{"compound": "PtPN", "space_group": "P2_13, #198", "method": "MACE-MPA-0 (machine-learned potential)", "E_f [eV atom⁻¹]": -0.1}
{"compound": "CaScCuTe3", "space_group": "P21/m", "method": "r²SCAN+rVV10", "E_f [eV atom⁻¹]": -1.3}
{"compound": "Ta2Nb2GeSi", "space_group": "P4mm, #99", "method": "r²SCAN-L", "E_f [eV atom⁻¹]": -0.3}
{"compound": "YWN3", "space_group": "Pmc21", "method": "PET-MAD-S 1.6 (machine-learned potential)", "E_f [eV atom⁻¹]": -1.2}
{"compound": "AuCuHgGeS4", "space_group": "I-4, #82", "method": "LDA", "E_f [eV atom⁻¹]": -0.3}
{"compound": "BaSbH", "space_group": "R3m, #160", "method": "PBEsol", "E_f [eV atom⁻¹]": -0.6}
{"compound": "Li3AsSe3S", "space_group": "Cm, #8", "method": "PBEsol", "E_f [eV atom⁻¹]": -0.7}
{"compound": "Sn2TiS6", "space_group": "C2/m", "method": "r²SCAN+rVV10", "E_f [eV atom⁻¹]": -0.9}
{"compound": "Ba2Zn3Ag", "space_group": "R-3m, #166", "method": "r2SCAN", "E_f [eV atom⁻¹]": -0.1}
{"compound": "TiNbGe", "space_group": "Pmmn, #59", "method": "BEEF-vdW", "remark": "doubtful: it includes the strain energy of another functional's geometry", "E_f [eV atom⁻¹]": -0.5}
{"compound": "TaTiSi2C4", "space_group": "P3m1", "method": "MS-PBEl", "E_f [eV atom⁻¹]": -0.1}
{"compound": "AgCuSi", "space_group": "P-6m2, #187", "method": "r2SCAN", "E_f [eV atom⁻¹]": 0.2}
{"compound": "Ba2LaBiO6", "space_group": "Fm-3m, #225", "method": "r2SCAN", "E_f [eV atom⁻¹]": -2.6}
{"compound": "Ti2NbAl9", "space_group": "Fmmm, #69", "method": "HSE06", "E_f [eV atom⁻¹]": -0.5}
{"compound": "Ta2Ru", "space_group": "P-3m1, #164", "method": "WC", "E_f [eV atom⁻¹]": -0.3}
{"compound": "BaSrZn2Ge2", "space_group": "P-3m1, #164", "method": "r2SCAN", "E_f [eV atom⁻¹]": -0.6}
{"compound": "Pd2PtSn", "space_group": "P4/mmm, #123", "method": "vdW-DF2", "E_f [eV atom⁻¹]": -0.3}
{"compound": "Ni3C", "space_group": "R-3c, #167", "method": "r2SCAN", "E_f [eV atom⁻¹]": 0.0, "experiment": "Ni3C (hexagonal, R-3c): formation enthalpy 36 kJ/mol (298 K)"}
{"compound": "Ba3MoO6", "space_group": "C2/m, #12", "method": "AM05", "E_f [eV atom⁻¹]": -2.5}
{"compound": "Ba4Ir2Pt2C3N", "space_group": "Fmmm, #69", "method": "optB86b-vdW", "remark": "doubtful: it includes the strain energy of another functional's geometry", "E_f [eV atom⁻¹]": -0.3}
{"compound": "CoNiCuAl3", "space_group": "P3m1, #156", "method": "MS-PBEl", "remark": "doubtful: it includes the strain energy of another functional's geometry", "E_f [eV atom⁻¹]": -0.5}
{"compound": "Nb3WO6", "space_group": "R3", "method": "r²SCAN+D3(BJ)-ATM", "E_f [eV atom⁻¹]": -2.2}
{"compound": "NaIrS2", "space_group": "P3m1, #156", "method": "PET-OMat-S (machine-learned potential)", "E_f [eV atom⁻¹]": -0.6}
{"compound": "YCs2BiSeS3", "space_group": "Pm, #6", "method": "r²SCAN+rVV10", "E_f [eV atom⁻¹]": -1.6}
{"compound": "MgCd5Se4Te2", "space_group": "P3m1, #156", "method": "r2SCAN", "E_f [eV atom⁻¹]": -0.8}
{"compound": "Zr3MoRu2", "space_group": "P4/mmm, #123", "method": "rMS-RPBEl", "E_f [eV atom⁻¹]": -0.4}
{"compound": "TaNbAs2O10", "space_group": "Amm2, #38", "method": "WC", "E_f [eV atom⁻¹]": -1.9}
{"compound": "W3Mo3Al2", "space_group": "Pmm2, #25", "method": "LDA", "remark": "doubtful: it includes the strain energy of another functional's geometry", "E_f [eV atom⁻¹]": -0.2}
{"compound": "Cd3PbSTe3", "space_group": "P3m1, #156", "method": "HSE06", "E_f [eV atom⁻¹]": -0.5}
{"compound": "La2InSn", "space_group": "P4/mmm", "method": "SCAN+rVV10", "E_f [eV atom⁻¹]": -0.8}
{"compound": "BaPdZnIn", "space_group": "R3m, #160", "method": "LDA", "E_f [eV atom⁻¹]": -0.5}
{"compound": "ScTaO4", "space_group": "I4_1/amd, #141", "method": "PBEsol", "E_f [eV atom⁻¹]": -3.1}